Calculated properties

Σ5 (310)[001] symmetric tilt GB in CsCl-type RuAl with Mo on Ru sites, boundary loaded with 1.18 solute atoms per nm² by r2SCAN (remark: not checked against measurements) => ΔE_seg, most stable site, referenced to the like site in bulk RuAl (negative for binding) -1.17 eV